[PBEsol] fcc Pd: isotropically averaged Drude plasma energy = 7.462 eV, directionally averaged resistivity–mean free path product = 4.081 10⁻¹⁶ Ω m²; vs expt.: plasma energy = 5.67 eV (from infrared Drude fit, optical)
[SCAN] Ag [Fm-3m]: isotropically averaged Drude plasma energy = 9.372 eV, directionally averaged resistivity–mean free path product = 8.411 10⁻¹⁶ Ω m²; vs expt.: plasma energy = 9.1 eV (Drude, interband term separate)
[PBE] AgPd [Pmmn], periodic 2/2 multilayer: isotropically averaged Drude plasma energy = 5.357 eV, directionally averaged resistivity–mean free path product = 12.32 10⁻¹⁶ Ω m²